A Cl atom (bonded to Mo, and to Ir of the surface; Cl-Mo 2.72 Å, Cl-surface Ir 2.38 Å) of intact adsorbed MoO2Cl2 on clean Ir(111) surface (coverage = 0.98/nm2) was studied in RPBE ΔSCF on r2SCAN+rVV10 geometries (remark: not checked against measurements; partly dissociated, with a bond stretched by over 18%; at best metastable, as a reacted form is lower), where its ΔBE(Cl 2p3/2) vs. Cl bonded to Mo in MoO2Cl2(g) (adsorbate-free surface work function Φ added) equals -3.33 eV.
A Cl atom (bonded to 3 Ru of the surface; one of 2 alike) of reacted InCl3 (split into ClIn (on Ru) and 2 × Cl (on Ru)) on clean Ru(0001) surface (coverage = 0.99/nm2) was studied in r2SCAN ΔSCF on r2SCAN+rVV10 geometries (remark: not checked against measurements; other products may be lower), where its ΔBE(Cl 2p3/2) vs. Cl bonded to In in InCl3(g) (adsorbate-free surface work function Φ added) equals -2.04 eV, its initial-state contribution to the Cl 2p3/2 core-level shift relative to Cl bonded to In in gas-phase InCl3, with the work function of the adsorbate-free surface added equals 1.01 eV and its screening term in ΔEB(Cl 2p3/2) relative to In-bound Cl in InCl3(g), with the adsorbate-free work function φ added to the Fermi-referenced EB equals -3.05 eV.
A Cl atom (bonded to Mo; Cl-Mo 2.30 Å; one of 2 alike) of intact adsorbed MoOCl4 on dehydrated a-SiO2 (strained, exposed Si sites, 1.4 free OH nm⁻²) (coverage = 0.69/nm2) was studied in PBEsol ΔSCF on r2SCAN+rVV10 geometries (remark: not checked against measurements; one small patch, and a learned potential made the glass; the surface is metastable, as it has a lower form; at best metastable, as a reacted form is lower; less sure, as electrons probably drifted into a level that the hole pulls down), where its Cl 2p3/2 XPS chemical shift referenced to the Cl atom bonded to Mo in the free MoOCl4 molecule equals -0.37 eV.
Within r2SCAN ΔSCF on r2SCAN+rVV10 geometries, a Cl atom (in Cl3Hf; bonded to Hf; one of 3 alike) of the adsorbed product of the step HfCl4 → HfCl3* + Cl* on adsorbate-free Si(100) with buckled Si-Si dimers in a p(2×2) arrangement (coverage = 0.85/nm2) (remark: not checked against measurements; the product may have lower forms) is found to have a Cl 2p3/2 XPS chemical shift referenced to the Cl atom bonded to Hf in the free HfCl4 molecule of -2.57 eV, a Cl 2p3/2 XPS shift due to initial-state effects, relative to Hf-bound Cl in HfCl4 vapor of -0.54 eV and a Cl 2p3/2 core-level shift minus its initial-state part, relative to Cl bonded to Hf in gas-phase HfCl4 of -2.03 eV.
A Cl atom (in Cl3Si; bonded to Si, and to Al of the surface) of reacted SiCl4 (split into Cl3Si (on Al and N) and Cl (on Al)) on clean (10-10) surface of AlN (coverage = 1.08/nm2) was studied in HSE06 ΔSCF on r2SCAN+rVV10 geometries (remark: not checked against measurements; other products may be lower), where its Cl 2p3/2 XPS chemical shift referenced to the Cl atom bonded to Si in the free SiCl4 molecule equals -1.27 eV.
Within HSE06 ΔSCF on r2SCAN+rVV10 geometries, a Cl atom (in ClOS; bonded to S, and to Hf of the surface) of reacted SOCl2 (split into ClOS (on Hf and O) and Cl (on Hf)) on hydroxylated m-HfO2(-111) slab with 2.3 singly coordinated and 2.3 bridge-bonded OH groups per nm² of surface (coverage = 0.76/nm2) (remark: not checked against measurements; other products may be lower) is found to have a Cl 2p3/2 XPS chemical shift referenced to the Cl atom bonded to S in the free SOCl2 molecule of -2.21 eV.
Within HSE06 ΔSCF on r2SCAN+rVV10 geometries, a Cl atom (in Cl3Ti; bonded to Ti; accepting an H bond from O; Cl-Ti 2.34 Å) of the adsorbed product of the step O-H* + TiCl4 → O-TiCl3* + HCl on hydroxylated (0001) surface of α-Al2O3 with a bridging OH density of 15.3 nm⁻² (coverage = 0.73/nm2) (remark: not checked against measurements; the product may have lower forms) is found to have a Cl 2p3/2 XPS chemical shift referenced to the Cl atom bonded to Ti in the free TiCl4 molecule of -4.02 eV.
A Cl atom (bonded to Sn; accepting 2 H bonds from N; one of 4 alike) of intact adsorbed SnCl4 on β-Si3N4(0001) termination carrying 6.0 NH2 + 6.0 NH per nm² (coverage = 0.67/nm2) was studied in r2SCAN ΔSCF on r2SCAN+rVV10 geometries (remark: not checked against measurements), where its Cl 2p3/2 XPS chemical shift referenced to the Cl atom bonded to Sn in the free SnCl4 molecule equals -3.53 eV, its Cl 2p3/2 XPS shift due to initial-state effects, relative to Sn-bound Cl in SnCl4 vapor equals -2.45 eV and its Cl 2p3/2 core-level shift minus its initial-state part, relative to Cl bonded to Sn in gas-phase SnCl4 equals -1.08 eV.
A Cl atom (bonded to H, and to Mo of the surface) of intact adsorbed HCl on clean Mo(110) surface (coverage = 0.89/nm2) was studied in r2SCAN ΔSCF on r2SCAN+rVV10 geometries (remark: not checked against measurements; at best metastable, as a reacted form is lower), where its ΔBE(Cl 2p3/2) vs. Cl bonded to H in HCl(g) (adsorbate-free surface work function Φ added) equals -2.00 eV, its initial-state contribution to the Cl 2p3/2 core-level shift relative to Cl bonded to H in gas-phase HCl, with the work function of the adsorbate-free surface added equals 1.78 eV and its screening term in ΔEB(Cl 2p3/2) relative to H-bound Cl in HCl(g), with the adsorbate-free work function φ added to the Fermi-referenced EB equals -3.78 eV.
Within PBEsol ΔSCF on r2SCAN+rVV10 geometries, a Cl atom (bonded to Al) of intact adsorbed AlCl3 on bare amorphous InGaZnO4 (coverage 0.86 per nm²) (remark: not checked against measurements; one small patch, and a learned potential made the glass) is found to have a Cl 2p3/2 XPS chemical shift referenced to the Cl atom bonded to Al in the free AlCl3 molecule of -2.17 eV.
Within RPBE ΔSCF on r2SCAN+rVV10 geometries, a Cl atom (bonded to Si of the surface) of reacted MoOCl4 (split into Cl3MoO (on Ni and Si) and Cl (on Si)) on pristine (010) facet of Pnma NiSi (smallest lattice constant b) (coverage = 0.89/nm2) (remark: not checked against measurements; the thin slab distorts; the surface is metastable, as it has a lower form; other products may be lower) is found to have a ΔBE(Cl 2p3/2) vs. Cl bonded to Mo in MoOCl4(g) (adsorbate-free surface work function Φ added) of -2.73 eV.
A Cl atom (bonded to B, and to Ru of the surface; one of 2 alike) of intact adsorbed BCl3 on clean (110) surface of RuAl (coverage = 1.00/nm2) was studied in RPBE ΔSCF on r2SCAN+rVV10 geometries (remark: not checked against measurements; at best metastable, as a reacted form is lower), where its ΔBE(Cl 2p3/2) vs. Cl bonded to B in BCl3(g) (adsorbate-free surface work function Φ added) equals -1.54 eV.